{"formula": "ZrTiPd2Cu2Al2", "sg": "P-4m2", "case": "V substituting for Ti, 1 in 4", "xc": "PBEsol", "substitution energy [eV]": 1.13}
{"formula": "Ga4AlAs4Sb", "sg": "R3m", "case": "(11-20) surface, 8.1 Å film", "xc": "optPBE-vdW", "ionization energy [eV]": 5.10}
{"formula": "Ca3YZr2N6", "sg": "C2/m", "xc": "r2SCAN+D3(BJ)", "formation energy [eV per atom]": -1.67}
{"formula": "In2Ga2AlAs5", "sg": "I-4m2", "case": "Pb substituting for In, 1 in 6", "xc": "r2SCAN", "lattice constant a [Å]": 4.139, "lattice constant c [Å]": 29.61, "mean distance from the doped site to its 4 nearest neighbours [Å]": 2.763, "change in volume per atom [%]": 1.641}
{"formula": "Sr2Zn4GeSi3", "sg": "P-4m2", "case": "In incorporated on the Si sublattice (4-fold site), substituted fraction x = 1/12", "xc": "HSEsol", "remark": "doubtful", "density of states within about 0.4 eV of the Fermi level [states/eV per atom]": 0.146}
{"formula": "VMo3Ga2C2", "sg": "P3m1", "case": "neutral C on the Ga site (next to 6 Ga and 6 Mo), pure-element reservoirs, 32-atom supercell", "xc": "PET-OMat-S (machine-learned potential)", "formation energy [eV]": 3.49}
{"formula": "SrZn2AlSi", "sg": "I4mm", "case": "neutral Sr vacancy, pure-element reservoirs, 25-atom supercell", "xc": "r2SCAN+SOC", "remark": "doubtful", "formation energy [eV]": 3.30}
{"formula": "magnesium acetylide(110) surface", "sg": "P42/mnm", "case": "5.5 Å slab", "xc": "r2SCAN+rVV10", "computed smallest direct gap [eV]": 3.459}